Computed values

formula	space group	system	experiment	theory	remark	result
Si3As4	P-43m	-	-	r²SCAN	-	energy relative to the most stable decomposition products 68 meV per atom
BiAlB<sub>2</sub>O<sub>6</sub>	No. 5	-	-	HSE	-	calculated E<sub>g</sub> 5.63 eV
ZnLa<sub>2</sub>Rb<sub>2</sub>Te<sub>5</sub>	No. 11	-	-	r2SCAN+rVV10	-	calculated minimum direct band gap 1.55 eV
Eu<sub>2</sub>SiO<sub>4</sub>	No. 11	-	Eu2SiO4 (orthorhombic, Pnma): saturation moment per atom 1.86 μB (single crystal, 0 K)	r²SCAN	-	magnetization M 2.00 Bohr magnetons per atom
RuFeMg<sub>2</sub>O<sub>6</sub>	No. 146	-	-	r2SCAN+U	-	calculated E<sub>g</sub> 1.31 eV
CrKO<sub>2</sub>	No. 194	-	-	r²SCAN	-	largest local moment 2.44 Bohr magnetons; saturation magnetic polarisation J<sub>s</sub> 0.00 T; energy advantage of parallel spin alignment over the best alternative arrangement -12 meV per magnetic atom
CuEuRb<sub>2</sub>Cl<sub>6</sub>	No. 139	-	-	r2SCAN+rVV10	-	formation energy -2.05 eV atom⁻¹
La<sub>2</sub>N	No. 166	-	-	r²SCAN	-	ρ<sub>calc</sub> 6.07 g/cm^3; cohesive energy (E<sub>coh</sub>) 5.23 eV atom⁻¹; D(E<sub>F</sub>) 0.479 per eV per atom
RhFe<sub>3</sub>	No. 123	transition: Curie	-	PBE force theorem, Monte Carlo	-	Curie temperature from the magnetic force theorem 1387 K
GdCoIrSi2	I-4m2	-	-	r²SCAN	-	largest local moment 7.12 Bohr magnetons; saturation magnetic polarisation J<sub>s</sub> 0.00 T; abs(P(E<sub>F</sub>)) 0.0 %; energy advantage of parallel spin alignment over the best alternative arrangement -27 meV per magnetic atom
NiZr<sub>2</sub>S	No. 11	-	-	r²SCAN	the magnetic order is undecided	largest local moment 0.16 Bohr magnetons; saturation magnetic polarisation J<sub>s</sub> 0.07 T; abs(P(E<sub>F</sub>)) 5 %; energy advantage of parallel spin alignment over the best alternative arrangement 2 meV per magnetic atom
ZnPt<sub>5</sub>Mn<sub>2</sub>	No. 123	transition: Néel	-	PBE linear response, mean field	-	mean-field Néel temperature T_N from linear-response theory 983 K
Eu2CoAl6	Fm-3m	-	-	GGA-PBE	-	largest local moment 6.65 Bohr magnetons; saturation magnetic polarisation J<sub>s</sub> 0.00 T; abs(P(E<sub>F</sub>)) 0.0 %; energy advantage of parallel spin alignment over the best alternative arrangement -29.4 meV per magnetic atom
V<sub>2</sub>YCsO<sub>7</sub>	No. 160	temperature: 300	-	PET-OMat, anharmonic (SCPH), static frequency at 300 K (on a structure that the potential relaxed and DFT didn't)	-	lowest static optical phonon frequency at Γ (SCPH, ML potential, 300 K) 44 cm⁻¹
HgRhDy<sub>2</sub>	No. 225	-	-	r²SCAN	-	mean atomic volume 22.3 A^3/atom
CdPt<sub>4</sub>La	No. 216	compare: mixture	-	RPBE	-	volume calculated with the RPBE functional 19.62 A^3/atom; ΔE<sub>f</sub> (RPBE) -0.824 eV atom⁻¹